## bare Ru(0001), reaction Ru(PhEt)(Et-chd) → Ru(PhEt)* + Et-chd* (Ru(PhEt)(Et-chd) = (1-ethyl-1,4-cyclohexadiene)(ethylbenzene)ruthenium) at a full inhibitor layer of bis(dimethylamino)dimethylsilane (bound by SiMe2(NMe2)2 → SiC6H17N2* + ½ H2; 1.9 per nm²), less one molecule per cell,, 1.57 nm² cell
optB88-vdW//r2SCAN+rVV10 results
remark: not checked against measurements
transition-state energy relative to the separated reactants: -0.52 eV
surface reaction barrier starting from the adsorbed state: 0.77 eV
transition-state destabilization by the inhibitor (positive if raised), inhibited minus uninhibited surface at their respective best sites: 1.30 eV

## 4H-carborundum (space group P63mc), interstitial vanadium diffusion, path: the lowest for long-range travel within one plane, charge +2
HSE results
remark: not checked against measurements
E_mig: 3.47 eV
migration volume ΔVm = ∂Em/∂P: 4.8 Å³

## Zr (zirconium) (space group P63/mmc), vacancy-assisted copper migration, on Zr's site, paired with a vacancy of Zr
r²SCAN results
remark: not checked against measurements
barrier to migration parallel to the (001) plane: 0.86 eV
upper bound on the barrier to 3D long-range migration, Em: 0.96 eV
highest transition-state energy among the impurity hops, referenced to the ground-state impurity–vacancy complex: 0.86 eV
binding energy of the solute–vacancy pair (positive values mean binding): 0.08 eV

## gas-phase dissociative ionization e⁻ + Si(OH)3(OMe) → Si(OH)3 + OCH3⁺ (rearranged) + 2 e⁻
CCSD(T)//ωB97X-D3(BJ) results
remark: not checked against measurements
thermodynamic threshold energy at 0 K: 12.55 eV

## amorphous indium gallium zinc oxide with an atomic ratio of In:Ga:Zn = 4:2:3, O atom (of a hydroxyl; neighbours In at 2.26 Å (which has 5 O), In at 2.27 Å (6 O), In at 2.31 Å (4 O); H at 0.997 Å; 1.0 Å from the defect) at an O vacancy holding two H (charge +2; as one H on metal and a hydroxyl; the missing O was bonded to 3 In; nearest metals In at 2.0 Å, In at 2.2 Å, In at 2.2 Å, Ga at 3.0 Å and Zn at 3.1 Å)
r2SCAN ΔSCF results
remark: a learned potential made the glass; without the cell's charged background, about 0.2 eV higher per unit of positive charge
O 1s XPS binding energy shift vs. the mean over O atoms in the defect-free film: 1.38 eV

## amorphous Ga-Zn oxide (Ga:Zn = 1:5), O atom (bonded to 2 Ga and 2 Zn; 2.63 Å from the defect) at interstitial H (charge -1; as H on metal; nearest metals Ga at 1.6 Å, Zn at 2.0 Å, Zn at 2.8 Å, Zn at 2.9 Å and Zn at 3.1 Å)
LAK on r2SCAN geometries results
remark: such values missed their lab check; a learned potential made the glass; usually not the lowest form at this charge; includes a lasting rearrangement of the glass
¹⁷O NMR quadrupolar coupling parameter C_Q: -2.73 MHz

## AlCl2 adsorbed on Ni(111)
rev-vdW-DF2 results
remark: this method missed its lab check; some starts fell apart, so it may be short-lived
formation energy relative to Al(s), HCl(g) and H2(g): -3.69 eV

## a-HfO2 with a surface OH coverage of 6.7 per nm², tetrakis(dimethylamido)hafnium adsorbed on a full inhibitor layer of butylamine (bound by BuNH2 + OH* → C4H10N* + H2O; 4.2 per nm²), 1.19 nm² cell, gas at 10 Pa
transition-state theory on r2SCAN+rVV10 results
remark: not checked against measurements; one patch of a glass that a learned potential made; with estimated vibrations
common logarithm of the fraction of sites occupied by the intact molecule at equilibrium at 250 °C, disregarding reactions: -9.0